| compound | space group | case | functional | result |
|---|---|---|---|---|
| RuNbO4 | P-421m | N substituting for O (next to 1 Nb and 2 Ru), 1 in 16 | r2SCAN | unit-cell edge length a 4.785 angstrom; c 5.820 angstrom; average nearest-neighbor distance at the 3-coordinate dopant site 1.923 angstrom; ΔV/V (per-atom volumes) 0.322 % |
| tetragonal LiCa₂NTe | P4/mmm | - | r2SCAN | unit-cell edge length a 4.888 angstrom; c 4.270 angstrom |
| trigonal dipalladium silicide | P31m | - | r2SCAN | unit-cell edge length a 6.458 angstrom; c 3.518 angstrom |
| NiAs-type scandium monotelluride | P6₃/mmc | bismuth substitutional on scandium, substituted fraction x = 1/18 | r2SCAN | unit-cell edge length a 4.153 angstrom; c 7.030 angstrom; average nearest-neighbor distance at the 6-coordinate dopant site 3.174 angstrom; ΔV/V (per-atom volumes) 1.786 % |